Calculated properties

When the recoil ejection of AlF from the surface of F/Al(110) at a coverage of 6.7 atoms/nm² (single 8.25 eV recoil event, entire AlF fragment knocked perpendicularly away from the surface, initially held by 4 Al–F bonds with its Al atom 1.64 Å lower than the highest atom, lateral cell area 0.90 nm², 0 K) is calculated with r2SCAN molecular dynamics, the greatest force pulling the AlF back is 6.72 eV/Å, the rise of the AlF at the greatest force is 0.84 Å, the angle of its flight from the normal (as the AlF comes clear) is 2 degrees, the kinetic energy of its lateral motion (as the AlF comes clear) is 0.00 eV, the kinetic energy of its rotation and vibration (as the AlF comes clear) is 0.16 eV and the kinetic energy of the slab (as the AlF comes clear) is 1.88 eV.
We ran DFT (r2SCAN) on H interstitial in amorphous In-Hf-O (In:Hf = 5:1) (hydroxyl on In and Hf (O–metal distances 2.12 and 2.25 Å in that order), charge -1, closest O to H outside the hydroxyl at 1.66 Å) (remark: a learned potential made the glass; this method's wavenumbers just missed their lab check) and found that its harmonic O-H stretch wavenumber is 3256 cm-1, its O-H bond length is 0.985 Å and its Bader charge of H is 0.61 e.